Simulation summary

Ca2Pt3Cu (R-3m), neutral Ca-on-Pt antisite, 24-atom cell, from the pure elements
functional: LDA
remark: doubtful: it includes the strain energy of another functional's geometry
ΔE_f: 1.63 eV

ordered GaAs0.5Sb0.5(100) (No. 31), 4.2 Å slab
functional: r2SCAN
calculated minimum direct band gap: 1.754 eV
lab value: bulk GaAs0.5Sb0.5 (alloy, F-43m): band gap 0.81 eV

In2ZnSc, (001)-cut slab, film thickness ca. 7 Å, {0001} surface in the underlying hexagonal setting, Ga substitution at the outermost In positions
functional: PBEsol
N(E) within ~0.2 eV of E_F: 0.616 states/eV per atom

ThCs2I6(10-10) (No. 164), 14.5 Å slab
functional: HISS+SOC
calculated VBM–CBM gap: 4.28 eV

InAl7N8 (Pm), neutral N vacancy (site 3 of 8), 32-atom cell, from the pure elements
functional: r2SCAN
ΔE_f: 4.56 eV

In2Ag2SiSe6 (No. 9), Pb replacing In (PbIn) (site 1 of 2), site fraction 1/8
functional: DD-PBE0
calculated max. energy gap near E_F: 0.736 eV
calculated E_gap (HOMO-LUMO): 0.000 eV
lab value: undoped In2Ag2SiSe6 (Cc): optical gap 1.68 eV (single crystal, 300 K, at fixed absorption level 300 cm-1, optical transmission)

ZnAg2GeTe4 (No. 82), vanadium replacing Ge, site fraction 1/4
functional: r2SCAN
substitutional energy: -0.24 eV

RhLaSi2 (No. 15), Y replacing La (YLa), site fraction 1/8
functional: r2SCAN
N(E) within ~0.4 eV of E_F: 0.496 states/eV per atom

Al2Ni3 (No. 43)
functional: MACE-MPA-0 (machine-learned potential)
remark: without LO-TO splitting
ω_max(Γ): 334 1/cm

ScSeCl (No. 59), nanosheet, 1 ML
functional: EV93
direction-averaged hole mass m_h (harmonic mean): 0.389 m0

TaNbMo2S8 (Pmm2), neutral Ta-on-Mo antisite (site 2 of 2), 24-atom cell
functional: HSE06+D3(BJ)
N(E) within ~0.4 eV of E_F: 0.384 states/eV per atom

Zn2Ag2Ba (No. 139), Li replacing Zn (LiZn), site fraction 1/10
functional: HSE06
N(E) within ~0.4 eV of E_F: 0.426 states/eV per atom

AgAu2SrGe, (010)-cut slab, ~9 Å slab cut parallel to {100} of the tetragonal parent structure, with Sn occupying the outermost Ge sites
functional: PBEsol
N(E) within ~0.2 eV of E_F: 0.492 states/eV per atom

MoCa2O5 (No. 107)
functional: ωB97X
photon energy at which the absorption coefficient reaches 10 μm⁻¹: 9.828 eV
589 nm reflectivity: 6.167 %
refractive index at 589 nm: 1.661
k (589 nm): 0.000
refractive index at 193 nm: 1.779
k (193 nm): 0.000

NbTi2C2N(100) (No. 107), 9.2 Å slab
functional: PBEsol
surface energy σ: 3.39 J/m²

IrRuMnNb (No. 216), neutral Nb antisite on the Ru site (NbRu), 32-atom supercell
functional: PBEsol
N(E) within ~0.4 eV of E_F: 0.564 states/eV per atom
spin polarisation of the electronic states near the Fermi level: 25.41 %
total spin magnetic moment of the cell: 35.18 μB
maximum local spin moment: 3.637 μB

AlAgO2 (No. 33), H replacing O (HO) (2-fold site), site fraction 1/16
functional: LDA
remark: doubtful: it includes the strain energy of another functional's geometry
substitutional energy: 5.03 eV

AcKCl4 (No. 123)
functional: PBEsol
enthalpy of formation: -2.39 eV per atom

Cs2AgCuBr6 (I4/mmm), (100) surface, 7.4 Å film
functional: HSE06
average nearest-neighbour interatomic distance: 2.664 angstrom
z_max − z_min of the slab's atomic positions: 6.983 angstrom
minimum interatomic distance: 2.325 angstrom

Pd2W (No. 71)
functional: r²SCAN+SOC
N(E) within ~0.2 eV of E_F: 0.534 states/eV per atom
average band velocity magnitude at E_F: 5.149 10⁵ m/s

Co5Ge3 (No. 193), Zn replacing Ge (ZnGe), site fraction 1/12
functional: HSE06
remark: doubtful: it includes the strain energy of another functional's geometry
substitutional energy: -1.41 eV

InGa4As5 (I-4m2), (100) surface, 6.1 Å film
functional: r2SCAN
surface energy σ: 0.72 J/m²

Zr6B2CS3 (No. 12)
functional: PBEsol
Debye temperature (elastic): 550.3 K

Ga4CoCa (No. 63), Ge replacing Ga (GeGa) (4-fold site), 6.25% Ge doping
functional: HSE12s
N(E) within ~0.4 eV of E_F: 0.348 states/eV per atom